DFT results

Crystal  Space group  Functional  Lowest direct band-to-band transition energy minus band gap in DD-r2SCANH [eV]
silver tricyanomethanide  Ima2  DD-r2SCANH with spin-orbit coupling  0.07
Lu8Si4O19(O2)  P1  DD-r2SCANH with spin-orbit coupling  0.00
NaLiCuP  Pmn21  DD-r2SCANH with spin-orbit coupling  0.17
YCu2ScS4  P2/m  DD-r2SCANH with spin-orbit coupling  0.36
CsAlAs2Se5  P1  DD-r2SCANH with spin-orbit coupling  0.35
ZrTeO5  C2/c  DD-r2SCANH with spin-orbit coupling  0.45
CdIn2SnP4  I-42m  DD-r2SCANH with spin-orbit coupling  0.00
elpasolite Cs2NaScF6  Fm-3m  DD-r2SCANH with spin-orbit coupling  0.00